Calculated properties

Compound; Space group; Case; Functional; Remark; Result
BaAl2Si2; Pnma; geometry optimized at the r²SCAN level, axis convention b < a < c; r²SCAN; its Fermi surface is small, so slight doping could change this greatly; "ballistic conductance per unit area across the (001) plane 0.0231 ×10¹⁵ S/m²; ballistic conductance per unit area across the (100) plane 0.0350 ×10¹⁵ S/m²; ballistic conductance per unit area across the (010) plane 0.0562 ×10¹⁵ S/m²; ballistic conductance per unit area across the (110) plane 0.0536 ×10¹⁵ S/m²; ballistic conductance per unit area across the (101) plane 0.0311 ×10¹⁵ S/m²; ballistic conductance per unit area across the (011) plane 0.0532 ×10¹⁵ S/m²"
NiPdTe; Pnma; r2SCAN structure, axes b < c < a; HSE; -; ballistic conductance per unit area across the (111) plane 0.498 ×10¹⁵ S/m²
V; Im-3m; -; LAK; not checked against measurements; "ballistic conductance per unit area across the (001) plane 2.12 ×10¹⁵ S/m²; ballistic conductance per unit area across the (110) plane 2.02 ×10¹⁵ S/m²; ballistic conductance per unit area across the (111) plane 2.03 ×10¹⁵ S/m²; mean ballistic G/A, averaged over all planes 2.05 ×10¹⁵ S/m²"
Y2RhSi3; P63/mmc; after r2SCAN structural relaxation; r²SCAN; -; "ballistic conductance per unit area across the (0001) plane 0.265 ×10¹⁵ S/m²; ballistic conductance per unit area across the (10-10) plane 0.227 ×10¹⁵ S/m²; ballistic conductance per unit area across the (11-20) plane 0.225 ×10¹⁵ S/m²; ballistic conductance per unit area across the (10-11) plane 0.253 ×10¹⁵ S/m²"
BaMg2Sn2; P4/nmm; after r2SCAN structural relaxation; GGA-PBEsol; -; "ballistic conductance per unit area across the (001) plane 0.0493 ×10¹⁵ S/m²; ballistic conductance per unit area across the (100) plane 0.227 ×10¹⁵ S/m²; ballistic conductance per unit area across the (110) plane 0.216 ×10¹⁵ S/m²; ballistic conductance per unit area across the (101) plane 0.223 ×10¹⁵ S/m²; ballistic conductance per unit area across the (111) plane 0.215 ×10¹⁵ S/m²"
Re2C; P63/mmc; -; RPBE; not checked against measurements; "ballistic conductance per unit area across the (0001) plane 0.897 ×10¹⁵ S/m²; ballistic conductance per unit area across the (10-10) plane 0.501 ×10¹⁵ S/m²; ballistic conductance per unit area across the (11-20) plane 0.497 ×10¹⁵ S/m²; ballistic conductance per unit area across the (10-11) plane 0.561 ×10¹⁵ S/m²; mean ballistic G/A, averaged over all planes 0.678 ×10¹⁵ S/m²"
Cu3Al; Pmmn; in the setting with a < b; r2SCAN with spin–orbit coupling; not checked against measurements; "ballistic conductance per unit area across the (111) plane 0.983 ×10¹⁵ S/m²; mean ballistic G/A, averaged over all planes 0.974 ×10¹⁵ S/m²"
NbIr; Pmma; -; HSE; "not checked against measurements; the lattice has imaginary phonons at 295 K in one or more functionals"; "ballistic conductance per unit area across the (001) plane 0.773 ×10¹⁵ S/m²; ballistic conductance per unit area across the (100) plane 0.661 ×10¹⁵ S/m²; ballistic conductance per unit area across the (010) plane 0.941 ×10¹⁵ S/m²; ballistic conductance per unit area across the (110) plane 0.950 ×10¹⁵ S/m²; ballistic conductance per unit area across the (101) plane 0.782 ×10¹⁵ S/m²; ballistic conductance per unit area across the (011) plane 0.972 ×10¹⁵ S/m²"
CaPtSn; Pnma; geometry optimized at the r²SCAN level, axis convention b < a < c; LAK; -; "ballistic conductance per unit area across the (001) plane 0.381 ×10¹⁵ S/m²; ballistic conductance per unit area across the (100) plane 0.267 ×10¹⁵ S/m²; ballistic conductance per unit area across the (010) plane 0.411 ×10¹⁵ S/m²; ballistic conductance per unit area across the (110) plane 0.375 ×10¹⁵ S/m²; ballistic conductance per unit area across the (101) plane 0.348 ×10¹⁵ S/m²; ballistic conductance per unit area across the (011) plane 0.425 ×10¹⁵ S/m²"
CaNi2P2; I4/mmm; -; GGA-PBEsol; not checked against measurements; "ballistic conductance per unit area across the (001) plane 0.684 ×10¹⁵ S/m²; ballistic conductance per unit area across the (100) plane 0.575 ×10¹⁵ S/m²; ballistic conductance per unit area across the (110) plane 0.575 ×10¹⁵ S/m²; ballistic conductance per unit area across the (101) plane 0.600 ×10¹⁵ S/m²; ballistic conductance per unit area across the (111) plane 0.580 ×10¹⁵ S/m²; mean ballistic G/A, averaged over all planes 0.622 ×10¹⁵ S/m²"
YRuB2; Pnma; geometry optimized at the r²SCAN level, axis convention b < a < c; GGA-PBEsol; -; "ballistic conductance per unit area across the (001) plane 0.338 ×10¹⁵ S/m²; ballistic conductance per unit area across the (100) plane 0.373 ×10¹⁵ S/m²; ballistic conductance per unit area across the (010) plane 0.386 ×10¹⁵ S/m²; ballistic conductance per unit area across the (110) plane 0.367 ×10¹⁵ S/m²; ballistic conductance per unit area across the (101) plane 0.366 ×10¹⁵ S/m²; ballistic conductance per unit area across the (011) plane 0.373 ×10¹⁵ S/m²"
SrPtIn; Pnma; geometry optimized at the r²SCAN level, axis convention b < a < c; r2SCAN with spin–orbit coupling; -; "ballistic conductance per unit area across the (001) plane 0.260 ×10¹⁵ S/m²; ballistic conductance per unit area across the (100) plane 0.296 ×10¹⁵ S/m²; ballistic conductance per unit area across the (010) plane 0.490 ×10¹⁵ S/m²; ballistic conductance per unit area across the (110) plane 0.458 ×10¹⁵ S/m²; ballistic conductance per unit area across the (101) plane 0.287 ×10¹⁵ S/m²; ballistic conductance per unit area across the (011) plane 0.449 ×10¹⁵ S/m²"
RhGa3; Cmcm; geometry optimized at the r²SCAN level, axis convention a < c < b; GGA-PBEsol; -; "ballistic conductance per unit area across the (001) plane 0.517 ×10¹⁵ S/m²; ballistic conductance per unit area across the (100) plane 0.382 ×10¹⁵ S/m²; ballistic conductance per unit area across the (010) plane 0.514 ×10¹⁵ S/m²; ballistic conductance per unit area across the (110) plane 0.419 ×10¹⁵ S/m²; ballistic conductance per unit area across the (101) plane 0.413 ×10¹⁵ S/m²; ballistic conductance per unit area across the (011) plane 0.496 ×10¹⁵ S/m²"
Na3B20; Cmmm; r2SCAN structure, axes c < a < b; GGA-PBEsol; -; ballistic conductance per unit area across the (111) plane 0.230 ×10¹⁵ S/m²
K2Cu5Te5; Cmcm; r2SCAN structure, axes a < b < c; r2SCAN with spin–orbit coupling; without dispersion, so weakly bound layers or chains may lie too far apart; "ballistic conductance per unit area across the (001) plane 0.0485 ×10¹⁵ S/m²; ballistic conductance per unit area across the (100) plane 0.275 ×10¹⁵ S/m²; ballistic conductance per unit area across the (010) plane 0.0150 ×10¹⁵ S/m²; ballistic conductance per unit area across the (110) plane 0.267 ×10¹⁵ S/m²; ballistic conductance per unit area across the (101) plane 0.270 ×10¹⁵ S/m²; ballistic conductance per unit area across the (011) plane 0.0345 ×10¹⁵ S/m²"
TiIrSi; Pnma; geometry optimized at the r²SCAN level, axis convention b < a < c; GGA-PBEsol; -; "ballistic conductance per unit area across the (001) plane 0.462 ×10¹⁵ S/m²; ballistic conductance per unit area across the (100) plane 0.381 ×10¹⁵ S/m²; ballistic conductance per unit area across the (010) plane 0.440 ×10¹⁵ S/m²; ballistic conductance per unit area across the (110) plane 0.403 ×10¹⁵ S/m²; ballistic conductance per unit area across the (101) plane 0.439 ×10¹⁵ S/m²; ballistic conductance per unit area across the (011) plane 0.449 ×10¹⁵ S/m²"
CaPt2; P63/mmc; r2SCAN structure; HSE; -; "ballistic conductance per unit area across the (0001) plane 0.261 ×10¹⁵ S/m²; ballistic conductance per unit area across the (10-10) plane 0.328 ×10¹⁵ S/m²; ballistic conductance per unit area across the (11-20) plane 0.336 ×10¹⁵ S/m²; ballistic conductance per unit area across the (10-11) plane 0.320 ×10¹⁵ S/m²"
HfGa2-type TiAl2; -; after r2SCAN structural relaxation; GGA-PBEsol; -; "ballistic conductance per unit area across the (001) plane 0.271 ×10¹⁵ S/m²; ballistic conductance per unit area across the (100) plane 0.400 ×10¹⁵ S/m²; ballistic conductance per unit area across the (110) plane 0.412 ×10¹⁵ S/m²; ballistic conductance per unit area across the (101) plane 0.397 ×10¹⁵ S/m²; ballistic conductance per unit area across the (111) plane 0.411 ×10¹⁵ S/m²"
SrPdTl2; Cmcm; geometry optimized at the r²SCAN level, axis convention a < c < b; r2SCAN with spin–orbit coupling; -; "ballistic conductance per unit area across the (001) plane 0.336 ×10¹⁵ S/m²; ballistic conductance per unit area across the (100) plane 0.485 ×10¹⁵ S/m²; ballistic conductance per unit area across the (010) plane 0.297 ×10¹⁵ S/m²; ballistic conductance per unit area across the (110) plane 0.462 ×10¹⁵ S/m²; ballistic conductance per unit area across the (101) plane 0.455 ×10¹⁵ S/m²; ballistic conductance per unit area across the (011) plane 0.350 ×10¹⁵ S/m²"
rock-salt zirconium monophosphide; -; after r2SCAN structural relaxation; r²SCAN; -; "ballistic conductance per unit area across the (001) plane 0.699 ×10¹⁵ S/m²; ballistic conductance per unit area across the (110) plane 0.795 ×10¹⁵ S/m²; ballistic conductance per unit area across the (111) plane 0.838 ×10¹⁵ S/m²"
θ-CuGa2; -; after r2SCAN structural relaxation; r²SCAN; -; "ballistic conductance per unit area across the (001) plane 0.612 ×10¹⁵ S/m²; ballistic conductance per unit area across the (100) plane 0.780 ×10¹⁵ S/m²; ballistic conductance per unit area across the (110) plane 0.812 ×10¹⁵ S/m²; ballistic conductance per unit area across the (101) plane 0.754 ×10¹⁵ S/m²; ballistic conductance per unit area across the (111) plane 0.804 ×10¹⁵ S/m²"
BaPdSi; P213; after r2SCAN structural relaxation; r2SCAN with spin–orbit coupling; -; "ballistic conductance per unit area across the (001) plane 0.156 ×10¹⁵ S/m²; ballistic conductance per unit area across the (110) plane 0.163 ×10¹⁵ S/m²; ballistic conductance per unit area across the (111) plane 0.165 ×10¹⁵ S/m²"
BaIr2P2; I4/mmm; r2SCAN structure; LAK; -; "ballistic conductance per unit area across the (001) plane 0.459 ×10¹⁵ S/m²; ballistic conductance per unit area across the (100) plane 0.510 ×10¹⁵ S/m²; ballistic conductance per unit area across the (110) plane 0.502 ×10¹⁵ S/m²; ballistic conductance per unit area across the (101) plane 0.510 ×10¹⁵ S/m²; ballistic conductance per unit area across the (111) plane 0.504 ×10¹⁵ S/m²"
Ba2MgIr4Ge4; Cmcm; geometry optimized at the r²SCAN level, axis convention b < a < c; r2SCAN with spin–orbit coupling; -; ballistic conductance per unit area across the (111) plane 0.147 ×10¹⁵ S/m²